Calculated properties

gas-phase dissociation InBr3(NCMe) → InBr3 + MeCN, NCMe: acetonitrile / CCSD(T)//ωB97X-D3(BJ) (remark: not checked against measurements) / bond strength (BDE, 0 K): 0.87 eV
Al(C2H5)2(dmap) adsorbed on Al-terminated NiAl(100), dmap: 1-dimethylamino-2-propoxide / rev-vdW-DF2 / shortest Al-Al bond length at the adsorbate/surface interface: 2.48 Å / closest C(ads)–Al(surf) contact: 2.13 Å / closest O(ads)–Al(surf) contact: 1.93 Å / closest N(ads)–Al(surf) contact: 2.23 Å / maximum Al-C bond length within the adsorbate: 2.37 Å / longest carbon-carbon bond length in the adsorbate: 1.54 Å
amorphous In-Ga-Zn oxide (In:Ga:Zn = 1:2:1), O atom (bonded to 3 In and 1 Ga at 1.97 to 2.27 Å), defect-free, quenched sample 8 / r2SCAN with semicore states (remark: such values missed their lab check; a learned potential made the glass) / ¹⁷O quadrupole coupling constant (C_Q): -2.28 MHz
aqueous conversion of [Cu(NH3)4(H2O)]³⁺ (square pyramidal, singlet) to [Cu(NH3)4(H2O)2]³⁺ (octahedral, singlet), atom balance closed with H2O(liq) / r2SCAN-D4/SMD//B3LYP-D4 with no outer waters (remark: not checked against measurements) / standard free energy change ΔG° at 25 °C: -6.2 kJ/mol